{"compound": "amorphous Ni55W45 with one Ni atom replaced by Ir", "system": "mean value over the sites sampled", "method": "DFT-r2SCAN", "remark": "not checked against measurements; a learned potential made the glass; sites were chosen for an easy hop of the host's atom", "binding energy to a neighboring Ni vacancy (positive = attractive) [eV]": 0.09, "activation barrier for a jump into an adjacent vacant Ni site [eV]": 0.93}